{"compound": "monoclinic CsLiPbCl₄", "space_group": "#11", "method": "r²SCAN+rVV10", "conduction-band effective mass along b [m₀]": 0.96, "electron effective mass m_e* at 14° from c [m₀]": 2.6, "conduction-band effective mass 14° off the bc-plane normal [m₀]": 3.0}
{"compound": "triclinic C₂₂H₄₀N₄", "space_group": "#2", "method": "r²SCAN+rVV10", "electron effective mass m_e* along the a direction [m₀]": 3.9}
{"compound": "hexagonal LaZn₃As₃", "space_group": "#176", "method": "r²SCAN+rVV10", "in-plane electron effective mass m*_ab [m₀]": 0.86, "m_e* along c [m₀]": 0.37}
{"compound": "Ba2PN3", "space_group": "P-1", "method": "DFT (r2SCAN)", "m_e* at 9° from the (010) plane normal [m₀]": 0.43, "electron effective mass at 19° from c* [m₀]": 0.88, "electron effective mass in a direction tilted 10 degrees from the a axis [m₀]": 2.3}
{"compound": "Rb6AuBr2Cl3", "space_group": "C2/m", "method": "r²SCAN+rVV10", "conduction-band effective mass along b [m₀]": 0.42, "m_e* along c [m₀]": 1.9, "effective electron mass along a* [m₀]": 10}
{"compound": "rhombohedral RaCN₂", "space_group": "#166", "method": "DFT (r2SCAN)", "in-plane electron effective mass m*_ab [m₀]": 0.55, "m_e* along c [m₀]": 0.50}
{"compound": "rhombohedral ordered In₀.₅Ga₀.₅F₃", "space_group": "#148", "method": "DFT (r2SCAN)", "in-plane electron effective mass m*_ab [m₀]": 0.54, "m_e* along c [m₀]": 0.48}
{"compound": "monoclinic InCrBr₆", "space_group": "#5", "method": "r²SCAN+U+rVV10", "electron effective mass at 10° from c* [m₀]": 6.8, "conduction-band effective mass along b [m₀]": 7.9, "electron effective mass in a direction tilted 10 degrees from the a axis [m₀]": 42}
{"compound": "monoclinic RbTlPuSe₃", "space_group": "#11", "method": "r²SCAN+rVV10", "effective electron mass m*_e (∥ [101]) [m₀]": 5.3, "conduction-band effective mass along b [m₀]": 8.4}
{"compound": "monoclinic CdB₂O₂(OH)₄", "space_group": "#15", "method": "DFT (r2SCAN)", "conduction-band effective mass 7° off the bc-plane normal [m₀]": 0.44, "conduction-band effective mass along b [m₀]": 0.56, "electron effective mass m_e* at 7° from c [m₀]": 0.59}
{"compound": "FeZr6Br14", "space_group": "Cmce", "method": "r²SCAN+rVV10", "electron effective mass m_e* along the a direction [m₀]": 9.3, "conduction-band effective mass along b [m₀]": 9.4, "m_e* along c [m₀]": 21}
{"compound": "orthorhombic CsAlVF₆", "space_group": "#74", "method": "r²SCAN+U", "electron effective mass m_e* along the a direction [m₀]": 0.48, "m_e* along c [m₀]": 0.50, "conduction-band effective mass along b [m₀]": 0.51}
{"compound": "TlS2O6F2", "space_group": "P-3", "method": "r²SCAN+rVV10", "in-plane electron effective mass m*_ab [m₀]": 9.4}
{"compound": "triclinic C₆H₉CdCl₂N₃S", "space_group": "#2", "method": "r²SCAN+rVV10", "effective electron mass at 15° to the [11̄1] direction [m₀]": 4.6, "effective electron mass at 24° to the [011] direction [m₀]": 7.6, "electron effective mass in a direction tilted 20 degrees from the a axis [m₀]": 28}
{"compound": "C16H14F3N5O", "space_group": "P21", "method": "r²SCAN+rVV10", "conduction-band effective mass along b [m₀]": 28, "electron effective mass m_e* along the a direction [m₀]": 47}
{"compound": "orthorhombic Y₂TeSe₂", "space_group": "#71", "method": "r²SCAN+rVV10", "electron effective mass m_e* along the a direction [m₀]": 0.21, "m_e* along c [m₀]": 0.59, "conduction-band effective mass along b [m₀]": 1.3}
{"compound": "Sr2CeNpN4", "space_group": "P2/m", "method": "DFT (r2SCAN)", "conduction-band effective mass along b [m₀]": 0.87, "effective electron mass at 13° to the [101] direction [m₀]": 1.1, "effective electron mass at 12° to the [101̄] direction [m₀]": 1.7}
{"compound": "orthorhombic TlBi₃O₄I₂", "space_group": "#38", "method": "DFT (r2SCAN)", "electron effective mass m_e* along the a direction [m₀]": 0.26, "conduction-band effective mass along b [m₀]": 0.26, "m_e* along c [m₀]": 1.3}
{"compound": "monoclinic K₂NpO₄(O₂)", "space_group": "#12", "method": "DFT (r2SCAN)", "electron effective mass m_e* at 9° from c [m₀]": 14, "conduction-band effective mass 9° off the bc-plane normal [m₀]": 24}
{"compound": "orthorhombic Ni₂CoV₂O₈", "space_group": "#64", "method": "r²SCAN+U", "electron effective mass m_e* along the a direction [m₀]": 2.7, "m_e* along c [m₀]": 9.5, "conduction-band effective mass along b [m₀]": 10}
{"compound": "rhombohedral Na₃PtPu₃S₈", "space_group": "#166", "method": "DFT (r2SCAN)", "in-plane electron effective mass m*_ab [m₀]": 0.57, "m_e* along c [m₀]": 1.0}
{"compound": "rhombohedral KYTeS", "space_group": "#160", "method": "r²SCAN+rVV10", "in-plane electron effective mass m*_ab [m₀]": 0.49, "m_e* along c [m₀]": 0.78}
{"compound": "orthorhombic AgCdVO₄", "space_group": "#62", "method": "DFT (r2SCAN)", "conduction-band effective mass along b [m₀]": 0.77, "electron effective mass m_e* along the a direction [m₀]": 0.94, "m_e* along c [m₀]": 1.1}
{"compound": "orthorhombic CsAlGeO₄", "space_group": "#44", "method": "DFT (r2SCAN)", "m_e* along c [m₀]": 0.41, "electron effective mass m_e* along the a direction [m₀]": 0.42, "conduction-band effective mass along b [m₀]": 0.46}